BaS3 (No. 113)
functional: r2SCAN+rVV10
average electron effective mass: 0.78 m_e

BaPbS2 (No. 123)
functional: r2SCAN+rVV10
average electron effective mass: 0.22 m_e

GaTeCl (No. 58)
functional: r²SCAN
average electron effective mass: 0.47 m_e

YP12I3 (No. 2)
functional: r2SCAN+rVV10
average electron effective mass: 0.27 m_e

NaZn3GaO5 (No. 1)
functional: r²SCAN
average electron effective mass: 0.27 m_e

CrSb2S4I (No. 12)
functional: r2SCAN+rVV10
average electron effective mass: 1.58 m_e

CuInGe2P4 (No. 82)
functional: r²SCAN
average electron effective mass: 0.25 m_e

GaGeS (R-3m)
functional: r²SCAN
average electron effective mass: 0.19 m_e